{"formula": "Y4Pt3", "sg": "R-3", "xc": "r²SCAN", "(ρλ)_max (worst transport axis) [×10⁻¹⁶ Ω m²]": 34.2}
{"formula": "C20H18N4", "sg": "P-1", "xc": "r2SCAN+rVV10", "effective mass of conduction electrons along a direction inclined 4° to the reciprocal lattice vector a* [mₑ]": 2.2, "electron effective mass m_e* (3° off the b-axis) [mₑ]": 3.6, "electron effective mass at 4° from the c axis [mₑ]": 22}
{"formula": "Cs2CaYbAs2", "sg": "P-4m2", "xc": "r2SCAN+rVV10", "Drude plasma energy ħΩ_p [eV]": 0.45, "square root of the mean-square Fermi velocity [×10⁵ m/s]": 1.43, "product of electrical resistivity ρ and carrier mean free path λ [×10⁻¹⁶ Ω m²]": 658, "minimum unscreened plasma frequency [eV]": 0.33, "maximum plasma frequency [eV]": 0.50, "product of bulk resistivity and mean free path (ρ_0λ) along the optimal axis [×10⁻¹⁶ Ω m²]": 549}
{"formula": "CaCoOsO6", "sg": "P312", "xc": "r2SCAN+U", "average net Bader charge per Ca atom [e]": 1.68, "average net Bader charge per Co atom [e]": 1.56, "average net Bader charge per Os atom [e]": 2.74, "average net Bader charge per O atom [e]": -1.00}
{"formula": "NbNi9Al2", "sg": "P4/mmm", "xc": "r²SCAN", "intensity reflection coefficient at 450 nm [%]": 60, "intensity reflection coefficient at 550 nm [%]": 63, "intensity reflection coefficient at 633 nm [%]": 65, "intensity reflection coefficient at 650 nm [%]": 66}
{"formula": "CuNi2GeO6", "sg": "R3", "xc": "r2SCAN+U", "formation energy [eV atom⁻¹]": -1.20}
{"formula": "Cs3YBi2S6", "sg": "C2/m", "xc": "r2SCAN+rVV10 shifted to the HSE06 gap", "refractive index n for 589 nm light polarised normal to (001)": 2.58, "RI at 589 nm (along b)": 2.82, "real part of the refractive index for E ∥ a at 589 nm": 2.82}
{"formula": "BaMgBi3", "sg": "Pbcm", "xc": "r2SCAN+rVV10", "magnitude of C_Q(Mg) [MHz]": 7.78, "maximum magnesium nuclear quadrupole resonance (NQR) frequency [MHz]": 2.33}
{"formula": "Y4Rh2Zn", "sg": "P4/mmm", "xc": "r²SCAN", "mean Y Bader volume [Å³]": 17.6, "mean Rh Bader volume [Å³]": 35.5, "mean Zn Bader volume [Å³]": 21.8}
{"formula": "Sc3N2", "sg": "R-3m", "xc": "r²SCAN", "optical dielectric constant (real part, 633 nm)": 0.17, "imaginary dielectric function ε_2(633 nm)": 8.0}
{"formula": "CaLa2Zn", "sg": "P4/mmm", "xc": "r²SCAN", "absorption cross section per unit volume of a small sphere in water from 400 to 700 nm [μm²/μm³]": 25, "absorption cross section per unit volume of a small sphere in water from 700 to 1350 nm [μm²/μm³]": 5.2}
{"formula": "GdPoCl", "sg": "P4/nmm", "xc": "HSE06", "theoretical min. direct gap [eV]": 0.89}
{"formula": "Fe6Ge2N", "sg": "P4/mmm", "xc": "r²SCAN", "iron 3d occupation number per atom": 6.7, "occupied Fe 3d band center relative to the Fermi level [eV]": -2.96, "germanium 4s occupation number per atom": 1.5, "occupied Ge 4s band center relative to the Fermi level [eV]": -9.85, "germanium 4p occupation number per atom": 3.3, "occupied Ge 4p band center relative to the Fermi level [eV]": -4.34}
{"formula": "NaLaIn2Cl6", "sg": "R3", "xc": "r2SCAN+rVV10", "m_h* (ab plane) [mₑ]": 7.5, "effective mass of holes in the c direction [mₑ]": 1.9}
{"formula": "ScAu3Zn2", "sg": "P-3m1", "xc": "r²SCAN", "Drude plasma energy ħΩ_p [eV]": 5.39, "square root of the mean-square Fermi velocity [×10⁵ m/s]": 7.30, "product of electrical resistivity ρ and carrier mean free path λ [×10⁻¹⁶ Ω m²]": 13.1, "minimum unscreened plasma frequency [eV]": 4.33, "maximum plasma frequency [eV]": 5.84, "product of bulk resistivity and mean free path (ρ_0λ) along the optimal axis [×10⁻¹⁶ Ω m²]": 11.2}
{"formula": "BaSn2O3", "sg": "C2", "xc": "r²SCAN", "hole effective mass at 9° from the normal to the ab plane [mₑ]": 1.4, "m* of holes at 9° from the a-axis [mₑ]": 4.0, "hole mass along the b-axis [mₑ]": 6.6}